First-principles data

Q: What does PBEsol+DMFT give for tetragonal MnAuZn2 in I-4m2?
A: The largest lasting moment of a d shell in the paramagnet is 3.405 μB and the largest instantaneous moment of a d shell is 3.538 μB.

Q: What does hybrid DFT (HSE06) give for the tetragonal VGeO4(110) surface in I41md (6.6 Å thick film)?
A: The calculated band gap is 2.5 eV.

Q: What does HSE06+D3(BJ) give for a neutral Sn vacancy (next to 2 S and 4 Se) in HfSn3S6Se2 in Pm (24-atom cell)?
A: The calculated gap between filled and empty levels is 0.000 eV.

Q: What does DFT (r2SCAN) give for the (010) surface of AgCdInS3 in Cm (4.1 Å film)?
A: The calculated smallest direct gap is 1.960 eV.